We ran r2SCAN, with a core hole on Cu4SrSb2 (R-3m, No. 166) (element: Cu) and found that its average Cu 2p3/2 binding energy (core-hole method) is 933.17 eV and its range of Cu 2p3/2 core-level binding energies across sites is 0.13 eV.